[r2SCAN+rVV10] stibnite Sb2S3 in Pnma, interstitial cobalt (Co(i)): distance from the Co atom to its nearest neighbour, S (charge +2) = 2.27 Å, distance from the Co atom to its nearest neighbour, S (charge +1) = 2.23 Å, distance from the Co atom to its nearest neighbour, S (charge -3) = 2.17 Å, distance from the Co atom to its nearest neighbour, S (charge -5) = 2.16 Å
[r²SCAN] zinc-blende ZnS in F-43m, Co on Zn's site: distance from the Co atom to its nearest neighbour, S (charge 0) = 2.31 Å, displacement of the Co atom from the lattice site (charge 0) = 0.03 Å, distance from the Co atom to its nearest neighbour, S (charge -1) = 2.27 Å, displacement of the Co atom from the lattice site (charge -1) = 0.14 Å